* second transition state in the aqueous cleavage of the Si-N bond of Si(NH2)-NH at a corner of the cage Si4(NH)6, whose other corners bear H (a cluster model of silicon nitride) by OH⁻, 3 further explicit waters, etchant at 1 mol/L, associative path; at this point: Si-N breaks and H transfer: B3LYP-D4/C-PCM Si–N_LG distance (LG: leaving group) 2.011 Å, imaginary frequency magnitude 1098 1/cm
* bare Ru(0001) surface, reaction Ru(tmm)(CO)3 → Ru(tmm)(CO)3* (between the inhibitors; Ru(tmm)(CO)3 = tricarbonyl(trimethylenemethane)ruthenium) at a full inhibitor layer of isopropanol (bound by iPrOH → C3H7O* + ½ H2; 3.8 per nm²), lateral cell area 1.57 nm², under 10 Pa of gas: transition-state theory on optB88-vdW//r2SCAN+rVV10 (remark: not checked against measurements; from a constrained structure, not a true saddle; the top may be a constrained point on the way into the layer; with estimated vibrations) log10 of the first-order rate constant for reaction of the adsorbed species, in s⁻¹, at 250 °C -0.4